Crystal, Space group, System, Functional, Work function φ [eV], measured
TaB, Cmcm, "(001) surface, 6.3 Å film", PBEsol, 3.76, TaB (Cmcm): work function = 2.89 eV
IrNiSi₂(0 1 0) slab, "Pmc2₁, No. 26", 17.9 Å thin film, r²SCAN, 4.68, -